[r2SCAN meta-GGA] D023 Al₃Hf: calculated density = 6.37 g/cm^3, energy above the convex hull of competing phases = -54 meV atom⁻¹, DOS(E_F) = 0.27 per eV per atom [lab value: density = 6.31 g/cm³ (X-ray)]
[r2SCAN meta-GGA] thorianite (ThO₂): shear modulus μ = 93.9 GPa, elastic modulus = 244 GPa [lab value: shear modulus = 100 GPa (fluorite), Young's modulus = 239 GPa (ceramic, 298 K, extrapolated to zero porosity)]
[r2SCAN meta-GGA] Fe₂Dy₃Si₃ [Cmcm] (remark: 4f moments left out): net spin moment = 0.00 μ_B/atom
[r2SCAN meta-GGA] Fe2TiAl [Fm-3m], (110) surface: γ_surf = 2.16 J/m²
[r2SCAN+rVV10] InCd₂AgSe₄ [I-42m]: shear modulus μ = 13 GPa, elastic modulus = 37 GPa
[r2SCANh] Zr3Pd4Sb4 [I-42m]: atomic volume = 22.7 Å^3/atom
[r2SCAN+rVV10] CF₄(20-3) surface [C2/c]: γ_surf = 0.10 J/m²
[r2SCAN+rVV10] Sr(H2PO2)2 [C2/c]: shear modulus μ = 16 GPa, elastic modulus = 38 GPa